When Zr(NEtMe)4 adsorbed on amorphous SiO2 with 4.1 Si-CH3 per nm² (coverage 0.69 per nm², intact) is calculated with RPBE-D3//r2SCAN+rVV10 (remark: not checked against measurements; one small patch, and a learned potential made the glass), the E_ads (negative for stable adsorption) is -0.91 eV.
When SiF2 adsorbed on Si-terminated C49-TiSi2(021) (axes a < c < b) is calculated with rev-vdW-DF2 (remark: this method missed its lab check), the adsorption energy (negative values indicate binding) is -1.91 eV and the formation energy E_f with respect to gaseous HF, SiH₄ and H₂ is -3.01 eV.
When Ru(acac)3 adsorbed on Ru(0001) precovered with 0.6 acac per nm² (1.59 nm² cell, acac: acetylacetonate) is calculated with optB88-vdW//rev-vdW-DF2 (remark: the same calculation in rev-vdW-DF2 missed its lab check on clean surfaces), the adsorption energy (negative values indicate binding) is -3.23 eV and the adsorption energy relative to that on the clean surface (positive = destabilized) is -0.15 eV.
When (2,4-dimethylpentadienyl)(ethylcyclopentadienyl)ruthenium adsorbed on diamond(100)-(2×1), with one H on each dimer atom (coverage 0.99 per nm², intact) is calculated with r2SCAN+rVV10 (remark: not checked against measurements), the E_ads (negative for stable adsorption) is -0.75 eV.
We ran RPBE-D3//r2SCAN+rVV10 on Si(100)-(2×1) with one H on each dimer atom and adsorbed SnCl₄ (associative (non-dissociative) adsorption at 0.85 nm⁻²) (remark: not checked against measurements; at best metastable, as a reacted form is lower in r2SCAN+rVV10) and found that its E_ads (negative for stable adsorption) is -0.34 eV.
We ran rev-vdW-DF2//r2SCAN+rVV10 on O₃ adsorbed on a bare amorphous InGaZnO₄ slab (associative (non-dissociative) adsorption at 0.86 nm⁻²) (remark: not checked against measurements; the gap nearly closes, so it's sensitive to the cell and method; one small patch, and a learned potential made the glass) and found that its E_ads (negative for stable adsorption) is -0.78 eV.
When 1-dimethylamino-2-propanol adsorbed on hydroxylated α-Al2O3(0001), with 15.3 bridging OH per nm² (associative (non-dissociative) adsorption at 0.73 nm⁻²) is calculated with ωB97M-V//r2SCAN+rVV10 (remark: not checked against measurements), the E_ads (negative for stable adsorption) is -1.04 eV.
We ran optB88-vdW//rev-vdW-DF2 on Nb(N(CH₃)₂)5 adsorbed on the Si-terminated NbSi₂(101̄2) surface (remark: the same calculation in rev-vdW-DF2 missed its lab check) and found that its adsorption energy (negative values indicate binding) is -1.18 eV and its E_f (vs. Nb(s), CH₄(g), NH₃(g), H₂(g)) is 7.34 eV.